Computed values

We ran LDA on the (001) surface of FeCo2 [I4/mmm] (5.3 Å film) and found that its computed band gap is 0.00 eV.
When TiPdAlAs [Pmn2₁, #31] is calculated with PET-OMat-S (machine-learned potential), the bulk modulus is 105 GPa.
When niobium phosphide (NbP) [P-6m2, #187] (biaxially strained by +1.5% in the (0001) plane) is calculated with PBEsol, the density of states within about 0.4 eV of the Fermi level is 0.334 states/eV per atom.
We ran LAK on a 2D slab of orthorhombic silicon phosphide (1-layer) (remark: doubtful: it includes the strain energy of another functional's geometry) and found that its formation energy is -0.14 eV per atom.
We ran PBE+D3(BJ) on TaWS4 [P-6m2] (remark: doubtful) and found that its density of states within about 0.4 eV of the Fermi level is 0.332 states/eV per atom.
We ran SevenNet-0 (machine-learned potential) on the (110) facet of MnFe [P4/mmm, #123] (d_slab = 6.9 Å) and found that its surface energy is 1.72 J/m².
When a 2D slab of InBiSb₂Te₆ is calculated with HSE06 (remark: doubtful), the ionization energy is 5.48 eV.
We ran PET-OMat-S (machine-learned potential) on neutral Hᵢ in InAl₂Sb₃ [I-4m2, #119] (30-atom host supercell, chemical potentials taken from the elemental phases) and found that its formation energy is 1.02 eV.
When the (100) facet of ZrCuSiAs [P4/nmm, #129] (d_slab = 5.5 Å) is calculated with RPBE (remark: doubtful: it includes the strain energy of another functional's geometry), the surface energy is 1.55 J/m².
When a neutral W-on-Al antisite (site 6 of 7) in WAl4 [P1] (30-atom cell, W-rich) is calculated with r2SCAN, the formation energy is 0.84 eV.
When the (110) surface of anatase-type ZrO2 [I41/amd] (4.2 Å film) is calculated with LDA, the electron affinity is 2.79 eV. When ZrO2 (phase not stated) is measured, the electron affinity is 2.07 eV.
When lithium sodium carbonate (NaLiCO₃) [C2/m, #12] is calculated with MACE-MPA-0 (machine-learned potential) (remark: doubtful: the cell and its end members may not have kept one structure), the energy of mixing from Na2CO3 and Li2CO3 in the C2/m structure is 49.60 meV/atom.
We ran LDA on the (100) surface of InAlO3 [C2/m] (12.8 Å film) and found that its ionization energy is 6.98 eV.
We ran LDA on ordered W₀.₇₅Mo₀.₂₅STe [Pm, #6] and found that its electron effective mass is 0.53 electron masses.
When W_Ti (site 4 of 4) in Ti₆TaVC₄ [Cm, #8] (1 of 12 replaced) is calculated with PBE, the lattice constant a is 10.48 Å, the lattice constant b is 6.021 Å, the lattice constant c is 6.028 Å, the mean distance from the doped site to its 3 nearest neighbours is 2.100 Å and the change in volume per atom is -0.920 %.
When the (001) facet of FeCoNi [P2/m, #10] (d_slab = 18.2 Å) is calculated with vdW-DF, the magnetic moment is 1.68 μB per atom.